AgAlO₂ in I-42d by LDA → E_form -2.10 eV atom⁻¹
Ti₃In in Pm-3m, neutral In-on-Ti antisite, 32-atom cell, In-rich by r²SCAN → ΔEf -0.11 eV
CaLa₂Au₆ in P6/mmm by PET-OMat-S (machine-learned potential) → Voigt–Reuss–Hill shear modulus 9.90 GPa, Hill-averaged Young's modulus 28.21 GPa, C11 112.1 GPa, C12 102.7 GPa, C13 45.09 GPa, C33 52.97 GPa
Ge₂SeTe, 2D slab by rMS-RPBEl → electron affinity χ 3.38 eV